DFT results

Task: estimate the LDA (CP2K, unrelaxed, basis: double-ζ polarised, mesh ang: 24, reach ang: 12, transmission mesh ang: 130) result for the Cu Σ11(113) grain boundary.
Answer: specific resistance 0.06 fΩ m²